Simulation summary

When the divacancy in c-Si (charge +1, spin 1/2, about C2h symmetry, nucleus: Si with 4 Si at 2.35 to 2.38 Å, 3.81 Å from the atom with the most spin, mean of 4 alike) is calculated with r²SCAN on HSE06 geometries (remark: the ground state is unsure; not the lowest state that a search found), the integrated spin magnetization in the atom's Voronoi volume is 0.016 electrons.